Q: What does DFT-HSE06 give for Pt_Ga in monoclinic gallium oxide (q = 0, S = 1/2, 6-fold coordinated Ga site with a mean O–Ga distance of 2.00 Å, approximate C1 symmetry)?
A: The net spin on all the Ga atoms is 0.01 electrons, the net spin on all the O atoms is 0.36 electrons and the net spin on all the Pt atoms is 0.63 electrons.